DFT results

Task: estimate the r²SCAN ΔSCF on r²SCAN+rVV10 geometries result for a surface Al atom (bonded to 3 O, and to Cl of the adsorbate; 0.4 Å above the adsorbate-free surface's top heavy atom; Al-O 1.72 to 1.76 Å, Al-adsorbate Cl 2.20 Å) beside intact adsorbed SnCl4 on clean α-Al2O3(0001) surface (coverage 0.73 per nm²) (remark: its lab check passed, but had no case like this; partly dissociated, with a bond stretched by over 18%; its calibration, in a metal, may not carry over; at best metastable, as a reacted form is lower).
Answer: Al 2p3/2 core ionization energy (relative to the vacuum level of the surface with no adsorbate, calibrated using one experimental peak) 78.40 eV